Calculated properties

compound	case	theory	remark	result
amorphous SiC:H dielectric whose H atomic fraction is 42% (represented by Si$_{40}$C$_{44}$H$_{60}$)	reaction Si-Si + HCl → Si-Cl + H-Si of one molecule with one Si-Si bond, at one 2.4 Å bond picked as typical, with the attacked Si bonded to 1 H, 1 C and 2 Si, and the leaving Si to 3 C and 1 Si at angles of 89°, 111° and 119° to the bond, before the molecule comes	r2SCAN+rVV10	the glass is a bond-switching model	Bader charge of the attacked Si 1.09 e; Bader charge of the leaving Si 2.21 e
amorphous SiO$_2$ (OH/Si = 1/6, modeled as Si$_{36}$O$_{75}$H$_6$)	reaction Si-O + HCl → Si-Cl + H-O of one molecule with one Si-O bond, at one 1.61 Å bond picked for a low product, with the attacked Si bonded to 4 O, and the leaving O to 2 Si at an angle of 141° to the bond, with the molecule beside it, before it reacts	r2SCAN+rVV10	the glass is a bond-switching model	Bader charge of the attacked Si 3.26 e; Bader charge of the leaving O -1.64 e; Bader charge of the molecule's Cl -0.30 e; Bader charge of the transferred H 0.30 e
Si$_{36}$N$_{22}$C$_{28}$H$_{54}$ model of a-SiCN:H at 39 at% H	reaction Si-C + H2 → Si-H + H-C of one molecule with one Si-C bond, at one 1.85 Å bond picked as typical, with the attacked Si bonded to 1 H, 1 N and 2 C, and the leaving C to 1 H and 3 Si at angles of 106°, 110° and 116° to the bond, at the transition state	r2SCAN+rVV10	the glass is a bond-switching model; other bonds change too	Bader charge of the attacked Si 2.82 e; Bader charge of the leaving C -1.76 e; Bader charge of the molecule's attacking H -0.60 e; Bader charge of the transferred H 0.11 e
OSG (SiCOH) with two methyl groups per three Si atoms (modeled as Si$_{27}$C$_{18}$O$_{45}$H$_{54}$)	reaction Si-CH3 + HCl → Si-Cl + CH4 of one molecule with one Si-CH3 bond, molecule alongside but not yet reacted, at one 1.83 Å bond between the attacked Si (bonded to 3 O, 1 C) and the leaving C (bonded to 3 H, 1 Si, at 111°, 111° and 111° to the bond), selected for its low transition state	r2SCAN+rVV10	the glass is a bond-switching model	Bader charge of the attacked Si 3.14 e; Bader charge of the leaving C -0.79 e; Bader charge of the molecule's Cl -0.35 e; Bader charge of the transferred H 0.34 e
hydrogenated amorphous silicon nitride (SiN:H) with 20% H (modelled as Si44N62H26)	reaction Si-N + H2 → Si-H + H-N of one molecule with one Si-N bond, at one 1.71 Å bond picked as typical, with the attacked Si bonded to 4 N, and the leaving N to 3 Si at angles of 117° and 126° to the bond, at the transition state	r2SCAN+rVV10	the glass is a bond-switching model; the attacked bond doesn't fully break	Bader charge of the attacked Si 3.08 e; Bader charge of the leaving N -2.15 e; Bader charge of the molecule's attacking H -0.60 e; Bader charge of the transferred H 0.41 e
amorphous silicon oxycarbide with 9% C and no H (modelled as Si42C10O64)	reaction Si-O + NH3 → Si-NH2 + H-O of one molecule with one Si-O bond, at one 1.61 Å bond picked as typical, with the attacked Si bonded to 4 O, and the leaving O to 2 Si at an angle of 129° to the bond, at the transition state	r2SCAN+rVV10	the glass is a bond-switching model; the attacked bond doesn't fully break	Bader charge of the attacked Si 3.24 e; Bader charge of the leaving O -1.50 e; Bader charge of the molecule's N -1.56 e; Bader charge of the transferred H 0.62 e
amorphous SiO2 of ordinary density, built by bond switching	reaction Si-O + H2O → Si-OH + H-O of one molecule with one Si-O bond, at one 1.64 Å bond picked for a low product, with the attacked Si bonded to 4 O, and the leaving O to 2 Si at an angle of 143° to the bond, before the molecule comes	r2SCAN+rVV10	the glass is a bond-switching model	Bader charge of the attacked Si 3.26 e; Bader charge of the leaving O -1.63 e
organosilica glass (SiCOH) with equimolar CH3 and Si (model composition Si$_{22}$C$_{22}$O$_{33}$H$_{66}$)	reaction Si-O + H2O → Si-OH + H-O of one molecule with one Si-O bond, transition state of the attack on Si with 3 O and 1 C neighbours, at one 1.62 Å bond chosen for a low-lying TS, the departing O joined to 2 Si at 152° to the bond	r2SCAN+rVV10	the glass is a bond-switching model	Bader charge of the attacked Si 3.14 e; Bader charge of the leaving O -1.57 e; Bader charge of the molecule's O -1.43 e; Bader charge of the transferred H 0.66 e